DFT results

r2SCAN meta-GGA predicts that a MnFe5Al6(132) slab [Cmmm] (MnFe5Al6-terminated, with MnFe5Al6 beneath) has a directionally averaged tensile surface stress of 2.0 N/m.
r2SCAN+rVV10 gives the (10-10) surface of wurtzite CdTe [P63mc] (ending in CdTe over CdTe) a directionally averaged tensile surface stress of 0.2 N/m.
r2SCAN meta-GGA gives a Nb4V2Si5(011) slab [Ibam] (NbVSi-terminated, with Nb beneath) a directionally averaged tensile surface stress of 2.4 N/m.
r2SCAN+rVV10 gives an Au3Sn2Sb2(20-1) slab [C2/m] (terminated by half a layer of Au, with AuSb beneath) a directionally averaged tensile surface stress of 0.1 N/m.
r2SCAN meta-GGA predicts that the (110) surface of Sc2PtZn [Fm-3m] (ending in Sc2PtZn over Sc2PtZn) has a directionally averaged tensile surface stress of 1.8 N/m.
r2SCAN meta-GGA gives a RhAsO4(100) slab [I41md] (O-terminated, with RhAsO2 beneath) a directionally averaged tensile surface stress of 0.9 N/m.
r2SCAN+rVV10 gives the (010) surface of Ge2TeSe [Pm] (ending in half a plane of GeTe over GeSe) a directionally averaged tensile surface stress of 0.1 N/m.
r2SCAN meta-GGA gives a zirconium digermanide(001) slab [Cmcm] (ZrGe2-terminated, with ZrGe2 beneath) a directionally averaged tensile surface stress of 2.0 N/m.
r2SCAN meta-GGA predicts that the (100) surface of stephanite (Ag5SbS4) (S-terminated, with 2 Ag beneath) has a directionally averaged tensile surface stress of 0.1 N/m.
r2SCAN meta-GGA predicts that the (10-10) surface of LuAgSn [P-62m] (ending in half a plane of LuAgSn over Ag) has a directionally averaged tensile surface stress of 0.4 N/m.
r2SCAN meta-GGA predicts that an Y5Si4(001) slab [Pnma] (terminated by 4 Y, with Si beneath) has a directionally averaged tensile surface stress of 1.3 N/m.
r2SCAN+rVV10 predicts that the (110) surface of Hg4TeS3 [Pmn21] (ending in Te over Hg) has a directionally averaged tensile surface stress of 0.4 N/m.
r2SCAN meta-GGA predicts that a Ba6In5N(0001) slab [R-3c] (terminated by half a layer of In, with 3 Ba beneath) has a directionally averaged tensile surface stress of 0.1 N/m.
r2SCAN meta-GGA predicts that a La2Ni2Al(001) slab [C2/c] (terminated by half a layer of Ni, with La beneath) has a directionally averaged tensile surface stress of 0.8 N/m.
r2SCAN meta-GGA predicts that a PbPt2O4(001) slab [P-1] (terminated by half a layer of Pt, with Pb beneath) has a directionally averaged tensile surface stress of 0.6 N/m.
r2SCAN meta-GGA gives the (110) surface of Ga2S3 [Imm2] (ending in S over Ga) a directionally averaged tensile surface stress of -0.2 N/m.
r2SCAN meta-GGA gives a Hf3ZrBN3(110) slab [Pm-3m] (terminated by half a layer of Hf2N2, with HfZrBN beneath) a directionally averaged tensile surface stress of 1.5 N/m.
r2SCAN meta-GGA predicts that the (201) surface of V4C3 [Cmmm] (ending in V4C3 over V4C3) has a directionally averaged tensile surface stress of 3.6 N/m.
r2SCAN meta-GGA predicts that a GdCoC(101) slab [P42/mmc] (terminated by half a layer of Co, with Gd beneath) has a directionally averaged tensile surface stress of 2.2 N/m.
r2SCAN+rVV10 predicts that an A7 phosphorus(0001) slab [R-3m] (P-terminated, with P beneath) has a directionally averaged tensile surface stress of 2.3 N/m.
r2SCAN meta-GGA gives a dysprosium monoselenide(100) slab [Fm-3m] (DySe-terminated, with DySe beneath) a directionally averaged tensile surface stress of 2.5 N/m.
r2SCAN meta-GGA gives a lithium arsenide(10-10) slab [P63/mmc] (terminated by half a layer of Li, with Li2As beneath) a directionally averaged tensile surface stress of 0.6 N/m.
r2SCAN meta-GGA gives a hollandite-type AgMn4O8(100) slab (terminated by half a layer of Ag, with O beneath) a directionally averaged tensile surface stress of 1.0 N/m.
r2SCAN+rVV10 gives the (10-11) surface of SnGeTe2 [R-3m] (ending in half a plane of Ge over Te) a directionally averaged tensile surface stress of -0.1 N/m.